{"formula": "K₂Sc₂ZrTe₆", "sg": "C2/m", "xc": "r²SCAN+rVV10", "conduction-band effective mass [m0]": 0.68}
{"formula": "CuAuGa₂Te₄", "sg": "I-4", "xc": "r²SCAN+rVV10", "electric field gradient V_zz at Cu [×10²¹ V/m²]": 0.74, "quadrupole asymmetry parameter for copper": 0.00, "absolute value of eQV_zz/h at the copper nucleus [MHz]": 3.92, "frequency of the uppermost Cu NQR line [MHz]": 1.96, "electric field gradient V_zz at Te [×10²¹ V/m²]": -23.2, "quadrupole asymmetry parameter for tellurium": 0.80}